Calculated properties

crystal  space group  system  method  remark  result
MgCdI2  P63/mmc  -  r2SCAN  -  mean electronic relative permittivity 4.483; long-wavelength refractive index (mean over directions) 2.117
SnGe  No. 187  +1.5% [0001] uniaxial strain, lateral dimensions fixed  r2SCAN  -  mean distance to the nearest neighbour 2.581 Å; shortest distance from Ge to its first shell of neighbours 2.502 Å; longest distance from Ge to its first shell of neighbours 2.660 Å
BaInZnGa₂  No. 22  -  HISS  -  density of states within about 0.4 eV of the Fermi level 0.250 states/eV per atom; highest zone-centre vibration of the computed cell 208.7 cm⁻¹
Hg₄At₃Br₅  No. 8  -  rVV10  doubtful: two programs disagree under rVV10  hole mass (harmonic mean over directions) 0.717 m_e
SrV2O6  C2/m  +2.4% biaxial strain in the (010) plane  r2SCAN+D3(BJ)  -  static dielectric constant 18.8
InAlTeS₂  No. 8  -  rVV10  doubtful: the gap is so narrow that the bands may be inverted  hole mass (harmonic mean over directions) 1.743 m_e
Sr₂TaNbO₇  No. 8  biaxial ε∥ = -4.5%, (001) plane  r2SCAN  without LO-TO splitting  highest zone-center phonon 902 cm-1
GaAlN₂  No. 129  P = 10 GPa  SCAN  -  calculated band gap 2.86 eV
InVO4  Pnc2  on the lattice of InNbO4  DD-PBE0  -  calculated smallest direct gap 3.635 eV
Y₂ZnPt₃  No. 166  in the Y₂ZnNi₃ lattice  PBEsol  -  lowest optical phonon at the zone centre (negative if imaginary) 52.25 cm⁻¹
CaCdGe  No. 129  -  r2SCAN  -  volume 23.7 Å³/atom
Hf₂AuB₂  No. 65  -  PBEsol  -  bulk modulus 189 GPa
In₃GaN₃Sb  No. 6  -  r2SCAN  without LO-TO splitting  highest zone-center phonon 642 cm-1
Au₂Cu₃  No. 139  P = 3 GPa  PBEsol  -  volume 13.4 Å³/atom
ScAu₄  No. 87  +1.6% strain applied along the [110] axis  HSE06  without LO-TO splitting  highest zone-center phonon 218 cm-1
NbWIrO₉  No. 156  -  HSE06  -  calculated band gap 0.00 eV
LaAlGe  No. 191  in the LaGaGe lattice  BLYP  -  density of states within about 0.2 eV of the Fermi level 0.316 states/eV per atom
Sr4Cu2N  I4/mmm  -  optB88-vdW  -  density of states within about 0.2 eV of the Fermi level 0.525 states/eV per atom
LuScB₄  No. 47  -  HSE06  -  volume 10.6 Å³/atom
MgPbSi2Sb4  I-4  -  r2SCAN  doubtful: it relaxed to a cell whose proportions differ from the given one's by over 8%  volume 31.7 Å³/atom
LiAgGa₂S₄  No. 82  -  SG4  -  calculated band gap 2.01 eV
Ag2CuSiTe4  I-42m  -  MACE-MPA-0 (machine-learned potential)  without LO-TO splitting  highest zone-center phonon 302 cm-1
RuCuTi2  Fm-3m  -  HSE06  -  volume 14.3 Å³/atom
TiNbMoZn  No. 99  -3% strain applied along the [001] axis  WC  -  density of states within about 0.2 eV of the Fermi level 0.806 states/eV per atom; mean Fermi velocity 2.920 10⁵ m/s